{"compound": "layered hexagonal (held flat) AlN with Ca on 16.7% of the cation sites and Zr on 16.7% of the cation sites", "system": "clamped to the wurtzite phase's (0001) plane at -1% biaxial strain, one quasi-random Al32Ca8Zr8N48 cell", "method": "GGA-PBEsol", "remark": "not checked against measurements", "energy relative to the wz film [meV per formula unit]": 321.7}